Computed values

wurtzite aluminum nitride (P6_3mc), substitutional Ga impurity at the Al site complexed with a native N interstitial (Ga_Al–N_i), charge +1, spin 1, about Cs symmetry, nucleus: Al with 4 N at 1.85 to 1.90 Å, 1.9 Å from the atom with the most spin by DD-PBE0 on HSE06 geometries (remark: the isotropic part lacks core polarization) => a_iso(²⁷Al) 21.6 MHz, ²⁷Al dipolar hyperfine coupling b (A∥ = a_iso + 2b) 4.31 MHz